First-principles data

| Formula | Symmetry | Functional | E<sub>compound</sub> − E<sub>competing</sub> phases [meV atom⁻¹] | Cohesive energy (E<sub>coh</sub>) [eV/atom] | Density of states at the Fermi energy [per eV per atom] |
|---|---|---|---|---|---|
| VBSeS<sub>3</sub> | C2/m | r2SCAN+rVV10 | 79 | 4.50 | 0.17 |